Calculated properties

Task: estimate the r2SCAN+rVV10 result for bcc K(100) on top of orthorhombic antiperovskite Ba3GeO(010) (remark: this method failed a lab check: work of separation).
Answer: work of separation 0.499 J/m²

Task: estimate the r2SCAN+rVV10 result for monoclinic CuAl(001) on top of hexagonal SrAgP(10-10) (remark: this method failed a lab check: work of separation).
Answer: work of separation 1.67 J/m²

Q: What does r2SCAN+rVV10 give for cubic TiN(100) on top of hexagonal CdSe(10-10) (remark: this method failed a lab check: work of separation)?
A: The work of separation is 0.593 J/m².

Q: What does r2SCAN+rVV10 give for Cmcm YSi(001) on P4mm BaTiO3(100) (remark: this method failed a lab check: work of separation)?
A: The work of separation is 1.90 J/m².